| compound | space group | system | theory | remark | result |
|---|---|---|---|---|---|
| sapphire (aluminum(III) oxide) | - | Ga_Al-Ge_Al complex, charge 0, spin 1/2, about C3 symmetry, nucleus: Al with 6 O at 1.84 to 1.98 Å, 2.85 Å from the atom with the most spin, mean of 3 alike | HSE06 | this charge is never the stable one | ²⁷Al quadrupolar coupling constant 2.17 MHz; EFG asymmetry parameter η 0.33; N↑ − N↓ in the atom's Voronoi cell -0.001 electrons; integrated p spin density inside the atomic PAW sphere -0.001 electrons |
| initially bare Ir(100), after adsorbing 10.2 Br per nm² | - | 1.18 nm² cell | r2SCAN+rVV10 | - | mean Bader charge per added bromine atom bonded to 1 Ir -0.23 e; ⟨d(Br–Ir)⟩ for added Br bonded to 1 Ir 2.409 Å |
| clean (111) surface of rhodium | - | band of the skeletal bend at CH bonded to two C and Rh (the 2nd highest in wavenumber of 3 such; 2 modes per cell) at the reacting site after the step RuCp2 → Ru(C5H5)* + C5H5*, cell area 1.0 nm² | r2SCAN+rVV10 | such values missed their lab check in r2SCAN+rVV10; the product may have lower forms | mean harmonic wavenumber weighted by IR intensity 603 1/cm; harmonic frequency with H replaced by D 512 1/cm |
| gaseous BMe2(SiCl3) | - | name: dimethyl(trichlorosilyl)borane | binary-encounter-Bethe (BEB) theory on Hartree-Fock orbitals with an ωB97M-V threshold | this method missed its lab check | maximum total electron ionization cross section σ_max 19.1 Å² |
| rock-salt MgO with 2 Ti for Mg and 4 Li for Mg in 16 formula units | - | lowest arrangement found, stress-free, space group C2/m | r2SCAN+rVV10 | not checked against measurements | average length of the bonds to titanium 1.953 Å; minimum Ti bond distance d_min 1.865 Å; CN_eff(Ti) 5.4; largest deviation of Ti from its ideal lattice site 0.16 Å; average length of the bonds to magnesium 2.080 Å; minimum Mg bond distance d_min 2.010 Å |
| C on Si's site near the interface of SiO2 on the polar faces of 4H-SiC | - | 5.2 Å into the amorphous SiO2 from interface 2, the C face, (000-1), of 4H-SiC against SiO2, at a site bonded to 4 O | HSE06 | one site in one model; shallow levels aren't counted | stable net charge throughout the forbidden gap of the 4H polytype of SiC 0.00 e |
| GaAs | F-43m | cleavage on the (111) plane, cut between atomic planes 2.46 Å apart, with Ga outermost on one side and As on the other | r2SCAN | - | cohesive stress at a rigid separation of 0.15 Å 9.26 GPa; cohesive stress at a rigid separation of 0.3 Å 14.3 GPa; cohesive stress at a rigid separation of 0.45 Å 16.5 GPa; cohesive stress at a rigid separation of 0.6 Å 17.0 GPa; cohesive stress at a rigid separation of 0.8 Å 16.5 GPa; cohesive stress at a rigid separation of 1.05 Å 14.7 GPa |
| a-GaZnO (Ga:Zn = 1:5) | - | Zn atom (bonded to 3 O; to 4 O without the defect; 1.65 Å from the defect) at an O vacancy holding one H (charge -1; as H on metal; the missing O was bonded to 4 Zn; nearest metals Zn at 1.6 Å, Zn at 1.7 Å, Zn at 1.7 Å, Zn at 2.2 Å and Zn at 3.5 Å) | LAK on r2SCAN geometries | such values missed their lab check; a learned potential made the glass; metals trap two of the electrons, and in HSE06 such forms are almost never as stable as charge +1 | ⁶⁷Zn quadrupolar coupling constant C_Q -12.3 MHz |